the second transition state in the aqueous cleavage of the Si-O bond of Si(OSi(OH)3)(OH)2-OSi(OH)3 (a cluster model of SiO2) by HF2⁻, 3 further explicit waters, etchant at 1 mol/L, associative path; at this point: H transfer by B3LYP-D4/C-PCM => d(Si–O) for the bond to the leaving group 1.871 angstrom, modulus of the imaginary frequency ω_i 165 cm⁻¹
Si-C bond breaking by HF₂⁻ in the water-solvated SiF₃-CH₃ cluster model of a low-permittivity organosilicate, 6 further explicit waters, etchant at 1 mol/L, associative path by ωB97M-V/C-PCM//B3LYP-D4 (remark: this method missed its lab check) => Gibbs energy of activation at 25 °C taken as the largest increase from the reactants or any preceding minimum 117.2 kJ/mol, log₁₀(k_TST/s⁻¹) per bond (25 °C, [etchant] = 1 M) -7.7
*SiCl₂(CH₃)₂ → *SiCl(CH₃)₂ + *Cl over Ir(111) by harmonic transition-state theory on r²SCAN+rVV10//rev-vdW-DF2 (remark: the same calculation in rev-vdW-DF2 missed its lab check on barriers) => log10 of the forward rate coefficient in s⁻¹ at 200 °C 6.8, log10 of the forward rate coefficient in s⁻¹ at 300 °C 7.7, log10 of the forward rate coefficient in s⁻¹ at 400 °C 8.3, 300 °C reverse rate constant per site at unit coverages, log10(k/s⁻¹) -4.1, log10 of the fraction of gas-phase collisions with the surface that lead to reaction at 300 °C -2.2
t-phase HfO₂ (space group P42/nmc) with 6.25 cation% Ce, clamped to the polar phase's (111) plane at +1% biaxial strain, in its own lowest orientation, one quasi-random Hf30Ce2O64 cell by r2SCAN meta-GGA (remark: the same calculation in r2SCAN+rVV10 missed its lab check; the tetragonal cell is distorted, and is tetragonal only on average) => relative energy with respect to the ferroelectric Pca2_1 film 56.9 meV per formula unit
face-centered cubic platinum, diffusion of interstitial C, path: the lowest for long-range travel by RPBE (remark: the same calculation in PBEsol missed its lab check) => lowest principal value of the elastic dipole difference, saddle point minus orientation-averaged ground state (positive = expansive) -5.4 eV, intermediate principal component of the activation elastic dipole, saddle point minus orientation-averaged ground state (positive if it expands the crystal) 3.0 eV, largest eigenvalue of ΔP_ij = P_ij(saddle) − ⟨P_ij(ground state)⟩ averaged over orientations (positive for lattice expansion) 3.0 eV
amorphous phase of Ni₃Si, melt-quenched by DFT (PBEsol) (remark: one sample is partly crystalline; a learned potential made the glass) => shortest Si–Si distance 2.45 angstrom, min. Si-to-Ni NN distance 2.14 angstrom, shortest Ni–Ni distance 2.27 angstrom
HfAl₂O₅ glass, reaction Al-O + HF → Al-F + H-O of one molecule with one Al-O bond, at one 1.88 Å bond picked for a low product, with the attacked Al bonded to 6 O, and the leaving O to 3 Al at angles of 89° and 120° to the bond by r²SCAN+rVV10 (remark: a learned potential made the glass; other bonds change too; the molecule falls apart with no barrier; includes a lasting rearrangement of the glass) => zero-point energy correction to the reaction energy (relative to the free gas and the empty glass) 0.12 eV
diamond cubic Si (Fd-3m), Ge on Si's site next to interstitial Fe, charge +1, spin 3/2, about Cs symmetry, nucleus: Fe with 9 Si at 2.41 to 2.79 Å and 1 Ge at 2.83 Å, part of the defect and with the most spin by PBEsol on HSE06 geometries (remark: transition-metal guests' couplings missed their lab check; the orbital term is left out, and may be large) => ⁵⁷Fe isotropic HFC constant -10.9 MHz, axial component T of the ⁵⁷Fe hyperfine tensor (A∥ = a_iso + 2T) 0.70 MHz
Si0.5Ge0.5(100)-(2×1), with one H on each dimer atom, etch step (*Ge)(*Si)SiF2 + HF(g) → (*Ge)SiF3 + *SiH (HF breaking the Si-Si back bond; once the site has reacted with 1 HF), at the Si that starts bonded to F at 1.60, F at 1.61, Si at 2.35 and Ge at 2.39 Å, whose 2.35 Å bond breaks, 1.22 nm² cell by r²SCAN+rVV10 (remark: its k-points omit Γ, so the gap may be too wide; one random arrangement of the alloy) => position of the slab's highest filled level prior to reaction, with the vacuum level set to zero -5.23 eV, lowest unoccupied level of the slab relative to the vacuum level before reaction -3.51 eV
methylated amorphous SiO₂ as a model for SiOCH, with 2.8 Si–CH₃ nm⁻² and 1.4 OH nm⁻², HCOOH adsorbed, 1.45 nm² cell by r²SCAN+rVV10 (remark: not checked against measurements; one patch of a glass that a learned potential made; the slab may have a lower form) => molecular ΔE_ads (negative for binding) -0.79 eV
gas-phase dissociative ionization e⁻ + GeCl2(SMe2) → GeCl2⁺ + Me2S + 2 e⁻ by PBE0-D3(BJ)//ωB97X-D3(BJ) (remark: not checked against measurements) => thermodynamic threshold (T = 0 K) 10.92 eV
hydroxylated monoclinic ZrO₂ (1̄11) surface with a bridging OH density of 4.5 nm⁻², reaction [C2H3O2]* + MoO2Cl2 → Cl* + [C2H3O2]MoO2Cl* at a full inhibitor layer of acetic acid (bound by AcOH + OH* → C2H3O2* + H2O; 4.5 per nm²), less one molecule per cell,, 1.33 nm² cell, gas at 10 Pa by transition-state theory on HSE06-D3(BJ)//r²SCAN+rVV10 (remark: not checked against measurements; from a constrained structure, not a true saddle; the constraint may raise the top; with estimated vibrations) => decadic logarithm of the rate coefficient in s⁻¹ for reaction out of the adsorbed state at 400 °C -0.1
β-Ga2O3 (C2/m), C on O's site next to F on O's site, charge -1, on the O site with 4 Ga at 1.87 to 2.07 Å and the O site with 3 Ga at 1.84 to 1.94 Å, atom: Ga with 1 C at 1.93 Å, 4 O at 1.96 to 2.08 Å and 1 F at 2.36 Å, 1.9 Å from the defect by r²SCAN ΔSCF (remark: such values missed their lab check, which had only other elements) => Ga 2p binding energy shift with respect to the corresponding site in the pristine bulk -0.95 eV, Ga 2p core-level binding energy shift relative to the average over Ga sites in the perfect crystal -1.00 eV, initial-state contribution to the Ga 2p core-level shift relative to the same site in the perfect crystal -0.67 eV, screening contribution to the Ga 2p binding-energy shift with respect to the corresponding site in the pristine crystal -0.28 eV
N at the coincidence interface of Rh(111) with Ti(0001), one solute atom per 1.00 nm², matched at 16:13 surface cells, rotated by 13.9°, Ti strained by 1.6% and 1.6% by DFT (PBEsol) (remark: the same calculation in r2SCAN missed its lab check; an idealized interface, with no sites tried inside the Ti; a lower, rearranged form isn't counted; the conductor would break within itself first) => change in Griffith work of interfacial separation per solute atom (Rice-Wang, negative if embrittling), solute on the rhodium fracture surface 1.29 eV
gaseous MoMeCl2, name: dichloro(methyl)molybdenum by binary-encounter-Bethe (BEB) theory on Hartree-Fock orbitals with an ωB97M-V threshold (remark: not checked against measurements; Hartree-Fock's electronic state may differ from DFT's) => 10 eV total electron ionisation (EI) cross-section 0.0994 Å², 12 eV total electron ionisation (EI) cross-section 0.332 Å², 15 eV total electron ionisation (EI) cross-section 1.76 Å², 20 eV total electron ionisation (EI) cross-section 5.10 Å², 30 eV total electron ionisation (EI) cross-section 9.44 Å², 50 eV total electron ionisation (EI) cross-section 12.9 Å²
InGaZnO₄ in the amorphous phase, Zn atom (bonded to 4 O; 3.46 Å from the defect) at an O vacancy holding two H (charge +2; as one H on metal and a hydroxyl; the missing O was bonded to 3 In; nearest metals In at 2.0 Å, In at 2.1 Å, In at 2.3 Å, Zn at 3.1 Å and In at 3.2 Å) by HSE06 on r²SCAN geometries (remark: such values missed their lab check; a learned potential made the glass) => C_Q(⁶⁷Zn) 24.4 MHz
single Zr atom on unsupported graphene with a six-carbon pore, one hexagon in size, whose 6 pore-edge atoms are substituted by O, at its deepest site by r²SCAN+rVV10 (remark: a lower state that displaces an atom of the sheet isn't counted) => perpendicular distance from the mid-plane of the sheet 0.40 angstrom, Bader charge of Zr 2.20 e, Hirshfeld moment on Zr 0.00 μ_B, spin moment of the whole cell (N↑ − N↓) 0 μ_B, d_min(Zr–O) 1.99 angstrom, d_min(Zr–C) 2.10 angstrom
diffusion of the Si vacancy along the Σ11 (113)[1-10] symmetric tilt grain boundary in fluorite NiSi2 by DFT (PBEsol) (remark: not checked against measurements) => ΔE_seg (reference: same defect in bulk NiSi₂, negative = segregation favored) -0.47 eV
oxygen vacancy with incorporated fluorine near the interface between amorphous SiO₂ and the amorphous InGaZnO₄ beneath it, 6.4 Å into the amorphous InGaZnO4 from interface 1 by HSE06 hybrid DFT (remark: one site in one model; shallow levels aren't counted) => thermodynamically stable charge state for all Fermi levels in the gap of amorphous InGaZnO₄ 1 e
a shorted capacitor of polar (Pca21) Hf0.5Zr0.5O2 (001) between Ti-ended TiN(111) electrodes, 8 cation planes thick, ordered alloy, rock-salt TiN strained to fit the film, abrupt single-domain model, polarization counted from cubic fluorite, with 1/2 O added for each outermost cation at its top interface, polarized toward the top interface by RPBE on r²SCAN+rVV10 geometries (remark: not checked against measurements; the reference film became distorted at an interface) => change in electron barrier height at the top interface relative to the stoichiometric interface -0.06 eV
InTaSe2 (P-6m2), r2SCAN structure by DFT (PBEsol) (remark: the lattice has imaginary phonons at 295 K in one or more functionals) => Sharvin conductance per unit area through the (0001) plane 0.232 ×10¹⁵ S/m², Sharvin conductance per unit area through the (101̄0) plane 0.335 ×10¹⁵ S/m², Sharvin conductance per unit area through the (112̄0) plane 0.335 ×10¹⁵ S/m², Sharvin conductance per unit area through the (101̄1) plane 0.342 ×10¹⁵ S/m²
the gas-phase dissociative ionization e⁻ + ZnFI → ZnI + F⁺ + 2 e⁻ by r²SCAN-D4//ωB97X-D3(BJ) (remark: not checked against measurements) => thermodynamic threshold (T = 0 K) 22.58 eV
an O vacancy near the interface of amorphous HfO2 on amorphous InGaZn4O7, 0.9 Å into the amorphous InGaZn4O7 from interface 2, total charge 0, reaction: the O vacancy + H2 → 2 H on its cations by HISS + transition-state theory with a kT/h prefactor (remark: one path at one site in one model; an end point may not be fully relaxed; more than one step, with one saddle converged; not checked against measurements) => decadic logarithm of the forward rate constant in 1/s, corrected for zero-point energy, at 125 °C 8.0, decadic logarithm of the forward rate constant in 1/s, corrected for zero-point energy, at 400 °C 10.3, log10 of the backward rate constant in s⁻¹, including ZPE correction, at 125 °C 0.5, log10 of the backward rate constant in s⁻¹, including ZPE correction, at 400 °C 5.8
pristine (001) facet of C54-type TiSi₂, Cl atom (bonded to Si; one of 2 alike) of intact adsorbed SiH2Cl2, coverage 0.64 per nm² by r²SCAN on r²SCAN+rVV10 geometries (remark: the thin slab distorts; the surface is metastable, as it has a lower form; at best metastable, as a reacted form is lower) => ground-state Bader charge of Cl -0.76 e, Cl Bader charge (core-hole state, incl. hole charge) -0.06 e, screening electrons gained by the adsorbate with the core hole (Bader count, which overstates charge transfer) 0.55
the reaction Co(CH2CCH2)* → Co* + CH2CCH2* on Co(0001) by rev-vdW-DF2 (remark: this method puts whole depositions too far uphill; the program warned about an electronic state) => energy of reaction with all species adsorbed separately 0.24 eV
rhodium metal (Fm3̄m), phosphorus replacing rhodium at the 60-degree (1/2)⟨110⟩ dislocation, Burgers vector 1/2⟨110⟩, line along ⟨110⟩, glide plane (111), one defect per 8.0 Å of line by DFT (PBEsol) => distance between P and its closest neighboring atom in the bulk 2.61 angstrom, Löwdin partial charge of P in bulk material -0.11 e
reaction TaF₅(C₂H₄)(g) → TaF₅(g) + C₂H₄(g) by ωB97M-V//ωB97X-D3(BJ) (remark: not checked against measurements) => bond dissociation energy at 0 K 0.46 eV
non-crystalline TiO₂ with 4.1 surface OH groups per square nanometer, bis(dimethylamino)dimethylsilane adsorbed, 1.46 nm² cell, gas at 10 Pa by transition-state theory on optB88-vdW//r²SCAN+rVV10 (remark: not checked against measurements; one patch of a glass that a learned potential made) => base-10 logarithm of the equilibrium fractional coverage of the intact adsorbate at 250 °C, without reactions -4.3
the reaction cyclo[CH(SiH3)CHCHCHCH]* → cyclo[CH(SiH2)CHCHCHCH]* + H* on Si-terminated Mo3Si(110) by rev-vdW-DF2 (remark: this method missed its lab check; the top lies below the separated reactants or products) => activation energy (E_a) relative to the adsorbed reactant state 0.12 eV, transition-state energy relative to the gas-phase reactant -1.91 eV
ordered Ga₀.₁₂₅Al₀.₈₇₅N (Cm), Ni interstitial (Niᵢ), an ordered alloy, with the pure elements as reservoirs by r²SCAN with HSE06 band edges (remark: a lower state may be missing; not checked against measurements) => defect formation energy with E_F halfway between the VBM and CBM 5.12 eV, thermodynamically stable charge state at E_F = E_VBM + E_g/2 0.00 e
surface reaction cyclo[C(CC)CCHCHCHCH](ads) → cyclo[C(CC)CCCHCHCH](ads) + H(ads) on Ru(101̄5) by rev-vdW-DF2 => C-H bond length in the transition state (breaking bond) 1.60 angstrom, magnitude of the TS imaginary frequency with the slab atoms held fixed 844 cm⁻¹, net adsorbate charge at the transition state from Bader analysis -1.49 e, ZPVE correction to the forward barrier height -0.17 eV
interstitial O at the metastable form of the Σ5 (310)[001] symmetric tilt grain boundary in θ-CuAl2, one solute atom per 0.91 nm² by DFT (PBEsol) (remark: not checked against measurements; a lower structure may exist) => Rice-Wang embrittlement energy per solute atom, signed negative for embrittlers and positive for cohesion enhancers, solute not redistributed after cleavage -0.11 eV